crystal; space group; case; functional; ionization potential [eV]
Rb₂MnTe₂(110) surface; Ibam; Rb termination above Te, from the bulk band edges; HSE06; 3.53
CsCdAuS₂(010) surface; Cmme; a half layer of Cs termination above S, from the bulk band edges; HSE06; 3.13
YCuSe2; C2/m; (201) surface, ending in CuSe over Y, from the bulk band edges; HSE06; 5.05
Li₂CoGeS₄(010) surface; Pc; LiCoS₂ termination above S, from the bulk band edges; HSE06; 6.68
VPS4; C2/m; (11-1) surface, ending in S over S, P and V, from the bulk band edges; r²SCAN+rVV10; 6.00
SrSiO3; P212121; (001) surface, ending in O over Sr, from the bulk band edges; HSE06; 6.83
C20H26CoF8N4O10; P-1; (001) surface, ending in F (out of CFH) over F (out of FH2), half a plane of H and C2O2, from the bulk band edges; r²SCAN+rVV10; 5.25
YP₃O₉(100) surface; P2₁/m; O termination above 5 O, from the bulk band edges; r2SCAN; 8.55
SnB4O7; Pmn21; (100) surface, ending in half a plane of SnO over B, from the bulk band edges; r2SCAN; 5.61
delafossite CuInO₂(011̄5) surface; R3̄m; a half layer of Cu termination above InO₂, from the bulk band edges; r2SCAN; 4.76
Cu2MgSiTe3S; Cm; (110) surface, ending in half a plane of Mg over Te, from the bulk band edges; HSE06; 5.79
HfS3; Cmcm; (170) surface, ending in S over S, Hf, S, S, S, S, Hf, S and Hf, from the bulk band edges; r²SCAN+rVV10; 5.95
Ca₂B₂O₅(001) surface; P2₁/c; O termination above Ca, from the bulk band edges; HSE06; 7.14
Ag₂Ga₂TeSe₃(110) surface; C2; Te termination above Ga, from the bulk band edges; HSE06; 5.72
CuHg₂GaS₄(102) surface; I4̄; S termination above CuHg₂GaS₂, from the bulk band edges; HSE06; 5.97
CdInSbTe(011̄8) surface; R3m; CdInSbTe termination above CdInSbTe, from the bulk band edges; r²SCAN+rVV10; 4.94
FeSnF₄(100) surface; P1̄; a half layer of Fe termination above F, from the bulk band edges; HSE06; 5.34
AgZn₂AlS₄(101) surface; I4̄2m; a half layer of Ag termination above S, from the bulk band edges; r2SCAN; 6.20
Gd₂OSe₂(101) surface; Pnma; Se (out of GdSe₂) termination above GdSe (out of GdSe₂) and GdSe, from the bulk band edges; r2SCAN; 6.05
VF₄(311̄) surface; P2₁/c; F (out of V₂F₂) termination above 2 F, F, V₂F (out of V₂F₂) and F, from the bulk band edges; r²SCAN+U+rVV10; 8.98
Zn₂SnGeP₄(110) surface; I4̄; P termination above ZnGe, from the bulk band edges; HSE06; 5.75
CsSbClF3; I-42m; (101) surface, ending in half a plane of F over half a plane of F and F, from the bulk band edges; HSE06; 7.27
Cu₂V₂O₇(010) surface; P1̄; O termination above O and Cu₂O, from the bulk band edges; r2SCAN; 7.14
Ba₃MgPtO₆(112̄0) surface; R3̄c; 2 Ba termination above 2 O, from the bulk band edges; r2SCAN; 2.88